formula	space group	theory	result
orthorhombic CaAlSi	Cmcm	r2SCAN	unit-cell parameter a 3.886 Å; b 11.04 Å; unit-cell parameter c 5.816 Å; theoretical density 2.533 g/cm3; nearest-neighbor distance averaged over all atoms 2.762 Å
monoclinic Cu2Al2STe3	C2	r2SCAN	unit-cell parameter a 12.93 Å; b 5.851 Å; unit-cell parameter c 5.859 Å; theoretical density 4.977 g/cm3; nearest-neighbor distance averaged over all atoms 2.414 Å; conventional-cell β 116.2 °